DFT results

crystal, symmetry, functional, shear modulus (Hill average) [GPa], Young's modulus (Hill average) [GPa], elastic constant C11 [GPa], elastic constant C12 [GPa], elastic constant C13 [GPa], elastic constant C33 [GPa]
Ga2AlSbN2As2, P3m1, MACE-MPA-0 (machine-learned potential), 18.77, 51.06, 87.76, 50.14, 41.07, 108.3